DFT results

ordered Hf0.5Ti2.5NbN4 (I4/mmm, no. 139), neutral N interstitial (N_i), 32-atom cell, from the pure elements by PET-MAD-S 1.6 (machine-learned potential) -> defect formation energy 3.77 eV
In6GaSb7 (P1, no. 1), neutral In-site vacancy (V_In) (site 4 of 6), 28-atom cell, from the pure elements by DFT (r2SCAN) -> defect formation energy 2.75 eV